lithium cadmium borate(110) surface in #2, film thickness 8.8 Å by r2SCAN -> electron affinity 2.61 eV
A15 Ta<sub>3</sub>Sn, point defect Cr<sub>Ta</sub>, 1/24 substitution by SevenNet-l3i5 (machine-learned potential) -> substitution energy 0.80 eV
Mo3ReS4Se4 in Imm2, Sc substituting for Mo (next to 4 S and 2 Se), 1 in 6 by MS0 (remark: doubtful: it includes the strain energy of another functional's geometry) -> substitution energy -2.32 eV
BaLaAu<sub>4</sub> in #119 by HSE06 -> calculated band gap 0.00 eV
ZnSn2Bi in R3m, (11-20) surface, 8.7 Å film by PBEsol (remark: doubtful) -> density of states within about 0.2 eV of the Fermi level 0.427 states/eV per atom
BeCd<sub>4</sub>Te<sub>5</sub> in #82, point defect Zn<sub>Cd</sub>, 1/12 substitution by PBEsol -> substitution energy 0.00 eV
Ir<sub>8</sub>Rh(100) surface in #139, film thickness 16.2 Å by HISS -> density of states within about 0.2 eV of the Fermi level 0.747 states/eV per atom
WP4 in C2/c, As substituting for P (next to 2 P and 2 W), 1 in 24 by r²SCAN+SOC (remark: doubtful: it includes the strain energy of another functional's geometry) -> substitution energy 0.61 eV
SrPdSb, (11-20) surface slab, thickness t ≈ 9 Å (ordered-cell indices), Bi substitution at the outermost Sb sites by MS-PBEl -> work function 3.71 eV
Ir<sub>4</sub>Rh<sub>3</sub> in #69 by LDA -> calculated band gap 0.00 eV
Ta5W4Cu in P4/mmm by PET-OMAD-S (machine-learned potential) -> bulk modulus 218 GPa
IrRh3 in Pm-3m, (111) surface, 10.9 Å film by r2SCAN -> density of states within about 0.2 eV of the Fermi level 1.421 states/eV per atom